Calculated properties

According to HSE06, tetragonal PrCu₉Cd₂ (space group P4/mbm, tetragonal) has a net magnetic moment of 0.2 μB/atom.
According to HISS, a neutral O vacancy (V(O)) (next to 1 U) in a sheet of UB₂O₆ (supercell of 27 atoms) (remark: doubtful) has an ionization energy of 7.1 eV.
According to HSE06, Li substituting for Au (Li(Au)) (12-fold site) in orthorhombic Au₄AgCu₂ (space group Pbam, orthorhombic) (substitution level 1/16) has a density of states within about 0.4 eV of the Fermi level of 0.235 states/eV per atom.
According to PBEsol, monoclinic ordered Ta₀.₂₅Nb₀.₇₅AsSe (space group C2, monoclinic) has a volume of 18 Å³/atom.
At the PBEsol level, rhombohedral ordered Ge₀.₀₆₂₅Si₀.₉₃₇₅ (space group R3, rhombohedral) (remark: doubtful) shows a density of states within about 0.4 eV of the Fermi level of 0.172 states/eV per atom.
According to HSE06, the (100) facet of monoclinic B₅P₂AsSb₂ (space group C2, monoclinic) (slab thickness = 15.3 Å) has a calculated band gap of 0.8 eV.
According to SG4, N substituting for P (N(P)) in triclinic ordered Sc₃PTe₁.₅S₀.₅ (space group P1̄, triclinic) (substitution level 1/6) has a density of states within about 0.4 eV of the Fermi level of 0.414 states/eV per atom.
At the r²SCAN level, a neutral As vacancy (V(As)) (site 6 of 6) in monoclinic InGaAl₄As₆ (space group Cm, monoclinic) (supercell of 36 atoms) shows a mean outward shift of the defect site's first shell of neighbours of -0.200 Å and a largest shift of a host atom of 0.909 Å.
According to AM05, the (001) facet of orthorhombic Rh₆Zn₅B (space group Immm, orthorhombic) (slab thickness = 12.2 Å) has a density of states within about 0.2 eV of the Fermi level of 0.700 states/eV per atom.
At the LDA level, Mg substituting for Ag (Mg(Ag)) in rhombohedral AgNiTe₂ (space group R3̄m, rhombohedral) (substitution level 1/7) (remark: doubtful: it includes the strain energy of another functional's geometry) shows a substitution energy of -1.0 eV.
At the r²SCAN+D4+SOC level, Lu substituting for Ce (Lu(Ce)) in cubic CeO₂ (substitution level 1/16) shows a calculated widest gap near the Fermi level of 2.101 eV and a calculated gap between filled and empty levels of 0.000 eV. Experiment gives undoped CeO2 (Fm-3m) a band gap of 3.19 eV.
According to PBEsol, W substituting for Zr (W(Zr)) (site 2 of 2) in rhombohedral Zr₃CrSe₆ (space group R3̄, rhombohedral) (substitution level 1/9) has a density of states within about 0.4 eV of the Fermi level of 0.442 states/eV per atom, a spin polarisation near the Fermi level of 10.25 %, a net spin moment of the cell of 7.979 μB and a largest spin moment on one atom of 2.636 μB.
At the HSE06 level, the (010) facet of monoclinic Hf₂CuGe₂ (space group C2/m, monoclinic) (slab thickness = 7.6 Å) shows a work function of 4.3 eV.
According to SevenNet-0 (machine-learned potential), AlGaS3 (space group Cc) has a transverse speed of sound in a polycrystal of 2.424 km/s and an elastic Debye temperature of 273.9 K.
At the PBEsol level, monoclinic ZnSnPSb (space group Cc, monoclinic) shows an elastic Debye temperature of 270.5 K.
At the r²SCAN level, the (10-10) surface of SrNiO3 (space group P63mc) (18.5 Å film) shows an ionization energy of 4.5 eV.
According to r²SCAN, Ti substituting for Nb in NbAu2 (space group P6/mmm) (1 in 9) has a density of states within about 0.4 eV of the Fermi level of 0.345 states/eV per atom.
At the HSE06 level, a neutral interstitial H atom (Hᵢ) in orthorhombic ordered Sr₀.₅Ca₀.₅HfO₃ (space group Imm2, orthorhombic) (supercell of 30 atoms) shows a calculated widest gap near the Fermi level of 5.609 eV and a calculated gap between filled and empty levels of 0.000 eV.
At the PBEsol level, monoclinic Ba₃AlSb₂SO₈ (space group Cm, monoclinic) (intermediate pair configuration) shows a density of states within about 0.4 eV of the Fermi level of 0.091 states/eV per atom.
At the HSE12 level, orthorhombic Sr₂Ni₃ (space group Cmce, orthorhombic) shows a calculated band gap of 0.0 eV.
According to PBEsol, Zn substituting for Au in CsRb2Au3As2 (space group R-3m) (1 in 12) (remark: doubtful) has a substitution energy of 0.6 eV.
According to r²SCAN+D4, NaHS (space group R3m) has a formation energy of -0.9 eV/atom. Experiment gives NaHS (R-3m) a formation enthalpy of -236.4 kJ/mol (298 K).
According to LDA, vanadium substituting for Ge in rhombohedral GeAs₂Te₄ (space group R3̄m, rhombohedral) (substitution level 1/4) has a net spin moment of the cell of 2.989 μB and a largest spin moment on one atom of 2.551 μB.
At the r²SCAN level, cubic ScZrZn₂ (space group Fm3̄m, cubic) shows a lattice constant a of 6.648 Å.